Simulation summary

a-SiO2 with an OH site density of 4.1 sites/nm², reaction OH* + CF3COOH → O2CCF3* + H2O, 1.45 nm² cell by HSE06-D3(BJ)//r2SCAN+rVV10 (remark: r2SCAN+rVV10 missed its lab check on barriers; one patch of a glass that a learned potential made; the slab has a lower form) → activation barrier (from the adsorbed state) 1.17 eV, transition-state energy (relative to the separated reactants) 0.19 eV
β-Si3N4(0001) with 6.0 F and 6.0 NH per nm², ligand transfer F* + Si(CH3)4 → CH3* + SiF(CH3)3, which hands CH3 to a top Si atom (originally bonded to 3 N and 1 F), 1.50 nm² cell by HSE06-D3(BJ)//r2SCAN+rVV10 (remark: r2SCAN+rVV10 missed its lab check on barriers; a lower path may exist) → activation barrier (from the adsorbed state) 3.52 eV, transition-state energy (relative to the separated reactants) 3.09 eV, reverse barrier (from the adsorbed products) 3.66 eV, overall barrier (largest rise from any state to a later one, desorption included) 3.52 eV
hydrogen-terminated silicon (111) with one Si-H bond per top-layer atom, etch step (*Si)3Si• + Cl2(g) → (*Si)3SiCl + Cl(g) (the dangling bond taking Cl from Cl2), 1.15 nm² cell by r2SCAN+rVV10 (remark: this method missed its lab check on barriers; no saddle was found; semilocal DFT tends to lower or remove radicals' barriers; the barrier from the intact adsorbed state is unknown) → activation barrier (from the start of the path) 0.00 eV
Si(110) surface with its remaining dangling bonds terminated by H, reaction Si2H6(g) → SiH3* + SiH3* (dissociative adsorption; SiH3 goes to the Ge atom and SiH3 to the Si atom) at two bonded surface atoms (bare Si and bare Ge), 1.25 nm² cell by HSE06-D3(BJ)//r2SCAN+rVV10 with a ωB97M-V cluster correction (remark: r2SCAN+rVV10 missed its lab check on barriers) → activation barrier (from the adsorbed state) 0.70 eV, transition-state energy (relative to the separated reactants) 0.16 eV, reverse barrier 2.59 eV, overall barrier (largest rise from any state to a later one) 0.70 eV